Computed values

CuZnHgBO4 in I-4, #82 by MACE-MPA-0 (machine-learned potential) -> volume 11.3 Å³/atom